Simulation summary

At the LDA level, Cu2NiCo (P3m1, No. 156) (-3% biaxial strain in the (0001) plane, other dimensions held) shows a N(E) within ~0.2 eV of E_F of 0.875 states/eV per atom, an average Fermi velocity of 3.292 10⁵ m/s, a spin polarisation in the vicinity of the Fermi level of -61.87 % and a maximum atom-resolved spin moment of 1.625 μB.
At the PBE level, CaMn2SbBi (P3m1, No. 156) (remark: doubtful) shows a N(E) within ~0.2 eV of E_F of 0.362 states/eV per atom.